Compound, Symmetry, Case, Theory, Result
hexagonal Ti2WC2Si, "P63mc, No. 186", -, DFT-PBEsol, N(E) within ~0.4 eV of EF 0.371 states/eV per atom; VRH shear modulus G 141.0 GPa; VRH-averaged elastic modulus E 351.0 GPa; c11 377.9 GPa; c12 119.2 GPa; c13 174.7 GPa
orthorhombic ZrTa2Ru6In3, "Cmmm, No. 65", -, DFT-r2SCAN, "N(E) within ~0.4 eV of EF 0.197 states/eV per atom; highest Γ-point phonon frequency of the simulation cell 238.1 cm^-1; energy of mixing ΔE_mix (reference states: TaRu2In and ZrRu2In, both in space group P4/mmm) -23.99 meV atom⁻¹"
Y6Co4NiPd, I4/mmm, +2.4% uniaxial strain along [100], optB88-vdW, N(E) within ~0.4 eV of EF 0.634 states/eV per atom; near-EF spin polarization -2.85 %; maximum local spin moment 0.879 Bohr magnetons
InGa4AsN3Sb, Cm, -, DFT-PBEsol, "N(E) within ~0.4 eV of EF 0.117 states/eV per atom; energy of mixing ΔE_mix (reference states: InGa4As4Sb and InGa4N4Sb, both in space group Cm) 90.91 meV atom⁻¹"